Computed values

formula & system & functional & remark & result \\
\hline
W(110) surface covered by half a monolayer of oxygen on triply coordinated sites in a (2×1) pattern & reaction Hf(NMe2)4 → C8H23HfN4* + H* (by C-H scission, on the surface's metal atoms; Hf(NMe2)4 = tetrakis(dimethylamido)hafnium) at a full inhibitor layer of butanethiol (bound by BuSH → C4H9S* + ½ H2; 5.3 per nm²), less one molecule per cell,, supercell area 1.70 nm², p_gas = 10 Pa & transition-state theory on rev-vdW-DF2//r2SCAN+rVV10 & not checked against measurements; a product has no bond to the surface, and might desorb; assumes that the H is carried off; the reference layer relaxed to a lower form; with estimated vibrations & log10 of the net rate per site in s⁻¹ at 150 °C, ignoring competing reactions -27.4; log10 of the net rate per site in s⁻¹ at 250 °C, ignoring competing reactions -23.5; log10 of the net rate per site in s⁻¹ at 350 °C, ignoring competing reactions -20.9 \\
pristine Ru(0001) & reaction C4H11O3Si* + H2 → Si(nBu)(OH)3 + H* at a full inhibitor layer of butyltrihydroxysilane (bound by Si(nBu)(OH)3 → SiC4H11O3* + ½ H2; 5.1 per nm²), supercell area 1.57 nm², p_gas = 10 Pa & transition-state theory on optB88-vdW//r2SCAN+rVV10 & r2SCAN+rVV10 missed its lab check on layers' densities and losses & kB T² d ln k/dT for the reaction from the adsorbed state at 250 °C 0.63 eV; log10 of the rate constant from the adsorbed state in s⁻¹ at 250 °C 6.8; log10 of the reaction probability at 250 °C -10.7 \\
a-SiO2 slab with 4.1 surface OH per nm² & dicarbonyl(cyclopentadienyl)(ethyl)ruthenium adsorbed on a full inhibitor layer of bis(dimethylamino)dimethylsilane (bound by SiMe2(NMe2)2 + H* → SiC4H12N* + C2H7N; 2.1 per nm²), 1.45 nm² supercell & transition-state theory on ωB97M-V//r2SCAN+rVV10 & not checked against measurements; one patch of a glass that a learned potential made; the slab has a lower form; with estimated vibrations & Arrhenius activation energy Ea,des for desorption of the intact molecule, T = 250 °C 0.72 eV; 150 °C rate constant for desorption as the intact molecule, as log10(k/s⁻¹) 9.3; 250 °C rate constant for desorption as the intact molecule, as log10(k/s⁻¹) 11.0; 350 °C rate constant for desorption as the intact molecule, as log10(k/s⁻¹) 12.1 \\
bare TiN(100) slab & tricarbonyl(trimethylenemethane)ruthenium adsorbed on a full inhibitor layer of 1,3-dimethylimidazol-2-ylidene (bound by IMe → C5H7N2* + ½ H2; 3.4 per nm²), less one molecule per cell,, 1.78 nm² supercell & r2SCAN+rVV10 & not checked against measurements & energy of molecular adsorption, with negative values meaning bound -0.83 eV \\
pristine Pt(111) & reaction HfCp(NMe2)3 → Hf(NMe2)3* + C5H5* (HfCp(NMe2)3 = (cyclopentadienyl)tris(dimethylamido)hafnium), supercell area 1.07 nm², p_gas = 10 Pa & transition-state theory on rev-vdW-DF2//r2SCAN+rVV10 & this method missed its lab check on sticking probabilities; a lower path may exist; crowded by its periodic images; its electronic state is in doubt; with estimated vibrations & log10 of the net rate per site in s⁻¹ at 150 °C, ignoring competing reactions 0.6; log10 of the net rate per site in s⁻¹ at 250 °C, ignoring competing reactions 3.1; log10 of the net rate per site in s⁻¹ at 350 °C, ignoring competing reactions 4.0; log10 of the net rate per site in s⁻¹ at 450 °C, ignoring competing reactions 3.8 \\
pristine Co(0001) & reaction Co(CO)3(NO) → Co(CO)2(NO)* + CO*, supercell area 0.84 nm², p_gas = 10 Pa & transition-state theory on r2SCAN+rVV10 & this method missed its lab check on sticking probabilities; the product can fall back, so it assumes a further step that takes 1 s & log10 of the net rate per site in s⁻¹ at 150 °C, ignoring competing reactions 2.7; log10 of the net rate per site in s⁻¹ at 250 °C, ignoring competing reactions 2.3; log10 of the net rate per site in s⁻¹ at 350 °C, ignoring competing reactions 2.0; log10 of the net rate per site in s⁻¹ at 450 °C, ignoring competing reactions 1.7 \\
Ge(100)-(2×1):H with one H per dimer atom & reaction Ge-H* + aniline → Ge-NHPh* + H2, 1.28 nm² supercell & rev-vdW-DF2//r2SCAN+rVV10 & not checked against measurements & E(adsorbed products) − E(separated reactants) -0.08 eV; energy of the separated products relative to the separated reactants -0.02 eV; desorption energy of the gaseous by-product 0.06 eV \\
a-HfO2 slab with 6.7 surface OH per nm² & HfCl4 adsorbed on a full inhibitor layer of pivalic acid (bound by tBuCOOH + OH* → C5H9O2* + H2O; 3.3 per nm²), less one molecule per cell,, 1.19 nm² supercell & transition-state theory on rev-vdW-DF2//r2SCAN+rVV10 & not checked against measurements; one patch of a glass that a learned potential made; with estimated vibrations & Arrhenius activation energy Ea,des for desorption of the intact molecule, T = 250 °C 1.58 eV; 150 °C rate constant for desorption as the intact molecule, as log10(k/s⁻¹) -0.6; 250 °C rate constant for desorption as the intact molecule, as log10(k/s⁻¹) 3.0; 350 °C rate constant for desorption as the intact molecule, as log10(k/s⁻¹) 5.4 \\
pristine Mo(110) & MoO2Cl2 adsorbed on a full inhibitor layer of hexanethiol (bound by HexSH → C6H13S* + ½ H2; 5.9 per nm²), supercell area 1.54 nm², p_gas = 10 Pa & transition-state theory on rev-vdW-DF2//r2SCAN+rVV10 & not checked against measurements; it binds more strongly between the inhibitors; with estimated vibrations & base-10 logarithm of the equilibrium fractional coverage of the intact adsorbate at 400 °C, without reactions -9.1 \\
amorphous Al2O3 with no terminating surface groups & bis(ethylbenzene)molybdenum adsorbed, 1.11 nm² supercell & transition-state theory on optB88-vdW//r2SCAN+rVV10 & not checked against measurements; crowded by its periodic images; includes a rearrangement of the surface; one patch of a glass that a learned potential made & Arrhenius activation energy Ea,des for desorption of the intact molecule, T = 250 °C 1.85 eV; 150 °C rate constant for desorption as the intact molecule, as log10(k/s⁻¹) -3.0; 250 °C rate constant for desorption as the intact molecule, as log10(k/s⁻¹) 1.3; 350 °C rate constant for desorption as the intact molecule, as log10(k/s⁻¹) 4.1; 450 °C rate constant for desorption as the intact molecule, as log10(k/s⁻¹) 6.2 \\
wurtzite CoO(0001) with 5.7 bridging OH per nm² (a model of cobalt's native oxide), carrying the product of Ru(EtCp)2 → C14H17Ru* + H* (by C-H scission, and then H2O leaves to the gas, taking the surface's OH with it) & reaction Ru(EtCp)(C7H8)* + H2 → RuH(C7H8)* + EtCpH, 1.40 nm² supercell & r2SCAN+rVV10 & not checked against measurements; other bonds change too; the precursor's own reaction is doubtful & energy of the separated products relative to the separated reactants 2.32 eV; desorption energy of the gaseous by-product 1.09 eV \\
hydroxylated monoclinic ZrO2(-111) facet bearing 4.5 bridging OH groups per square nanometer & reaction O-H* + Ru(C6H6)(chd) → O-Ru(chd)(C6H6·H)* (Ru(C6H6)(chd) = (benzene)(1,3-cyclohexadiene)ruthenium), supercell area 1.33 nm², p_gas = 10 Pa & transition-state theory on optB88-vdW//r2SCAN+rVV10 & r2SCAN+rVV10 missed its lab check on sticking probabilities; a higher saddle may lie on the way; a lower path may exist; the product can fall back, so it assumes a further step that takes 1 s; with estimated vibrations & log10 of the net rate per site in s⁻¹ at 150 °C, ignoring competing reactions -15.7; log10 of the net rate per site in s⁻¹ at 250 °C, ignoring competing reactions -15.4; log10 of the net rate per site in s⁻¹ at 350 °C, ignoring competing reactions -15.4; log10 of the net rate per site in s⁻¹ at 450 °C, ignoring competing reactions -15.4 \\
Si0.5Ge0.5(100) surface with each dimer's Si bearing OH and its Ge bearing H, on alternate sides of the dimer row & reaction Ge-H* + MoCl5 → Ge-MoCl4* + HCl, 1.22 nm² supercell & r2SCAN+rVV10 & an unconfirmed saddle; one random arrangement of the alloy & lower bound on the imaginary frequency of the transition state 111 cm^-1 \\
Ru(0001) surface covered by disordered RuO2 with 3.8 OH/nm² (Ru native-oxide model) & tricarbonyl(trimethylenemethane)ruthenium adsorbed on a full inhibitor layer of acetylacetone (enol) (bound by Hacac + OH* → C5H7O2* + H2O; 2.5 per nm²), 1.57 nm² supercell & rev-vdW-DF2//r2SCAN+rVV10 & not checked against measurements; its electronic state is in doubt; one patch of a glass that a learned potential made & energy of molecular adsorption, with negative values meaning bound -0.83 eV \\
pristine Cu(111) & reaction [C6H6N]* + Ru(EtCp)(dmpd) → dmpd* + [C6H6N]Ru(EtCp) (Ru(EtCp)(dmpd) = (2,4-dimethylpentadienyl)(ethylcyclopentadienyl)ruthenium) at a full inhibitor layer of aniline (bound by aniline → C6H6N* + ½ H2; 5.4 per nm²), less one molecule per cell,, 1.48 nm² supercell & rev-vdW-DF2//r2SCAN+rVV10 & not checked against measurements; a surface atom is drawn up, over an unknown barrier & energy of the separated products relative to the separated reactants 4.00 eV \\
bare C54-TiSi2(001) & reaction [C2H5O]* + Hf(NMe2)4 → NMe2* + [C2H5O]Hf(NMe2)3 (Hf(NMe2)4 = tetrakis(dimethylamido)hafnium) at a full inhibitor layer of ethanol (bound by EtOH → C2H5O* + H*; 5.1 per nm²), 1.57 nm² cell, gas at 10 Pa & transition-state theory on rev-vdW-DF2//r2SCAN+rVV10 & not checked against measurements; a surface atom is drawn up, over an unknown barrier; from a constrained structure, not a true saddle; includes a rearrangement of the surface; the slab has a lower form; the top may be a constrained point on the way into the layer; with estimated vibrations & log10 of the net rate per site in s⁻¹ at 150 °C, ignoring competing reactions -14.4; log10 of the net rate per site in s⁻¹ at 250 °C, ignoring competing reactions -13.0; log10 of the net rate per site in s⁻¹ at 350 °C, ignoring competing reactions -12.1 \\
amorphous MoO3 with 4.1 OH/nm² (model of the native oxide on Mo) & reaction Ru(tmm)(CO)3 → Ru(tmm)(CO)2* + CO (Ru(tmm)(CO)3 = tricarbonyl(trimethylenemethane)ruthenium) at a full inhibitor layer of butylphosphonic acid (bound by BuPO3H2 + OH* → PC4H10O3* + H2O; 3.4 per nm²), supercell area 1.46 nm², p_gas = 10 Pa & transition-state theory on r2SCAN+rVV10 & not checked against measurements; a structure isn't fully relaxed; from a constrained structure, not a true saddle; one patch of a glass that a learned potential made; with estimated vibrations & log10 of the net rate per site in s⁻¹ at 150 °C, ignoring competing reactions -21.3; log10 of the net rate per site in s⁻¹ at 250 °C, ignoring competing reactions -17.2; log10 of the net rate per site in s⁻¹ at 350 °C, ignoring competing reactions -14.3 \\
β-Si3N4(0001) slab with surface densities of 6.0 nm⁻² for Cl and 6.0 nm⁻² for NH & HfCl4 adsorbed, 1.50 nm² supercell & HSE06-D3(BJ)//r2SCAN+rVV10 & not checked against measurements & energy of molecular adsorption, with negative values meaning bound -0.46 eV \\
pristine Rh(111) & reaction Ru(EtCp)2 → C14H17Ru* + H* (by C-H scission; Ru(EtCp)2 = bis(ethylcyclopentadienyl)ruthenium) at a full inhibitor layer of (dimethylamino)trimethylsilane (bound by SiMe3(NMe2) → SiC5H14N* + ½ H2; 2.0 per nm²), 0.99 nm² supercell & r2SCAN+rVV10 & r2SCAN+rVV10's magnetism here may be an artefact & q_Bader of the reacting Rh atom at the transition state 0.05 e; q_Bader of the reacting C atom at the transition state -0.13 e; q_Bader of the reacting H atom at the transition state 0.01 e \\
Si(100)-(2×1), with one H on each dimer atom, carrying the product of Ru(dmbd)(CO)3 → Ru(dmbd)(CO)2* + CO & H2 adsorbed, 1.18 nm² supercell & transition-state theory on ωB97M-V//r2SCAN+rVV10 & not checked against measurements & Arrhenius activation energy Ea,des for desorption of the intact molecule, T = 250 °C 0.02 eV; 150 °C rate constant for desorption as the intact molecule, as log10(k/s⁻¹) 12.3; 250 °C rate constant for desorption as the intact molecule, as log10(k/s⁻¹) 12.4; 350 °C rate constant for desorption as the intact molecule, as log10(k/s⁻¹) 12.4; 450 °C rate constant for desorption as the intact molecule, as log10(k/s⁻¹) 12.4 \\